Formula & System & Theory & Remark & Result \\
\hline
anatase-phase TiO2/SnO2 superlattice with (100) interfaces & 1 and 1 cation planes in turn, stress-free, space group Pmma & DFT-LDA & not checked against measurements & calculated electronic band gap 2.11 eV \\
vacancy-compensated Sr-doped HfO2 in the antipolar Pbca structure, 3.12% Sr on cation sites, 1.56% V_O on O sites & epitaxially strained to the (001) plane of the polar phase at +3% biaxial strain, in its own lowest-energy orientation, single Hf31SrO63 SQS & HSE06 on r2SCAN+rVV10 geometries & not checked against measurements & calculated electronic band gap (counting any defect levels) 5.76 eV \\
Sc-substituted wurtzite GaN (41.7% cation-site substitution) & (0001)-oriented film at -3% biaxial strain, single Ga28Sc20N48 special quasirandom structure & DFT (PBEsol) & the same calculation in HSE06 missed its lab check & calculated electronic band gap (counting any defect levels) 2.77 eV \\
Pca2₁ Hf0.5Zr0.5O2 with 6.25% Si on the cation sites & (001)-oriented film at -3% biaxial strain, single Hf15Zr15Si2O64 special quasirandom structure & HSE06 on r2SCAN+rVV10 geometries & not checked against measurements & calculated electronic band gap (counting any defect levels) 5.60 eV \\
zinc blende AlN with Ca on 16.7% of the cation sites and V on 8.33% of the cation sites & stress-free, one quasi-random Al36Ca8V4N48 cell & HSE06 on r2SCAN+rVV10 geometries & this method missed its lab check; a structure has almost no gap, so the k-mesh may be too coarse & calculated electronic band gap (counting any defect levels) 0.62 eV \\
SrTiO3 perovskite (2 Sc_Ti + 1 O vacancy per 8 f.u.) & lowest-energy config. found, stress σ = 0, s.g. P1 & HSE06 on r2SCAN+rVV10 geometries & not checked against measurements & calculated electronic band gap 4.03 eV \\
180° DW on (100) in o-ZrO2 (Pca21) & tetragonal mode keeps its sign, polar-layer registry shifted by half a unit cell, lattice strain of 0% in a and +3% in b, normal to the polar direction & HSE06 on r2SCAN+rVV10 geometries & not checked against measurements & calculated electronic band gap (of a single domain, on the supercell's k-mesh) 5.44 eV; calculated electronic band gap (with the walls, on the supercell's k-mesh) 5.48 eV; ΔE_VBM relative to a single domain -0.02 eV; conduction band edge relative to a single domain's 0.02 eV \\
wurtzite Al0.75Sc0.25N with B on 8.33% of the cation sites & (0001) film at -3% biaxial strain, one quasi-random Al32Sc12B4N48 cell & r2SCAN meta-GGA & the same calculation in HSE06 missed its lab check & calculated electronic band gap (counting any defect levels) 2.84 eV \\
wurtzite GaN with Zn on 8.33% of the cation sites and Si on 8.33% of the cation sites & stress-free, one quasi-random Ga40Zn4Si4N48 cell, lowest unconstrained path found for polarization reversal in 48 formula units & HSE06 on r2SCAN+rVV10 geometries & - & calculated electronic band gap (at the transition state) 2.89 eV \\
polar orthorhombic (Pca21) Hf0.5Zr0.5O2 with La on 12.5% of the cation sites and compensating vacancies on 3.12% of the O sites & (111)-oriented film at +2% biaxial strain, single Hf14Zr14La4O62 special quasirandom structure & HSE06 on r2SCAN+rVV10 geometries & not checked against measurements; the polar phase is strongly distorted & calculated electronic band gap (counting any defect levels) 5.40 eV \\
polar orthorhombic (Pca21) Hf0.5Zr0.5O2 with La on 6.25% of the cation sites, Al on 6.25% of the cation sites and compensating vacancies on 3.12% of the O sites & stress-free, one quasi-random Hf14Zr14La2Al2O62 cell, uniform polarization reversal with the polar and spacer layers swapping roles & HSE06 on r2SCAN+rVV10 geometries & the polar phase is strongly distorted; includes an atom's hop to another site & calculated electronic band gap (at the transition state) 5.27 eV \\
BaTiO3 (perovskite, 8 f.u.) with Ti-for-Ba substitution (×1) and Ba vacancy (×1) & lowest-energy configuration found, zero stress, space group Pm & HSE06 on r2SCAN+rVV10 geometries & not checked against measurements & calculated electronic band gap 3.25 eV \\
cation-codoped polar orthorhombic Hf0.5Zr0.5O2 containing Sc (12.5% of cation sites) and Ta (12.5% of cation sites) & stress-free, single Hf12Zr12Sc4Ta4O64 special quasirandom structure, collective polarization reversal through the nonpolar tetragonal intermediate & HSE06 on r2SCAN+rVV10 geometries & - & calculated electronic band gap (at the transition state) 5.38 eV \\
van der Waals stack of 8 MoS2 monolayers in AbA BcB CaC AbA BcB CaC AbA BcB registry & stacking notation starts at the bottom, capitals mark anions & DFT-LDA & not checked against measurements & calculated electronic band gap 0.48 eV \\
tetragonal (P42/nmc) HfO2 with Mn on 3.12% of the cation sites and compensating vacancies on 1.56% of the O sites & stress-free, one quasi-random Hf31MnO63 cell & r2SCAN meta-GGA & not checked against measurements; the tetragonal cell has distorted in this method & calculated electronic band gap (counting any defect levels) 2.87 eV \\
h-BN-like GaN with 16.7% Gd substitution on the cation sublattice, layers constrained to be planar & σ = 0, single SQS configuration, Ga40Gd8N48 & r2SCAN+rVV10 & the same calculation in HSE06 missed its lab check; 4f levels left out & calculated electronic band gap (counting any defect levels) 1.51 eV \\